Computed values

clean Al(110) surface after uptake of 2.2 N atoms/nm², 0.90 nm² cell by r2SCAN+rVV10 (remark: a rebuilt layer, which a real surface needn't reach; this method missed its lab check on level shifts) → electron work function 4.18 eV, work function change relative to the unmodified surface 0.00 eV
the gas-phase dissociative ionization e⁻ + POF2 → PF2⁺ + O + 2 e⁻ by r2SCAN-D4//ωB97X-D3(BJ) (remark: not checked against measurements) → reaction threshold energy from thermochemistry at 0 K 14.35 eV